First-principles data

Crystal  Symmetry  Case  Functional  Remark  E_strained − E_unstrained [meV/atom]  avg. in-plane stress (+ = tension) [GPa]
Pb3Ge5  Amm2  biaxial ε∥ = +0.75%, (010) plane  PET-OMat-S (machine-learned potential)  doubtful: it relaxed to a cell whose proportions differ from the given one's by over 8%  0.434  0.289